First-principles data

Compound, Space group, Theory, Absolute value of eQV_zz/h at the nickel nucleus [MHz], Ni NQR frequency ν_NQR (highest line) [MHz]
NaNi2P3O10, #11, r²SCAN+U, 3.90, 2.03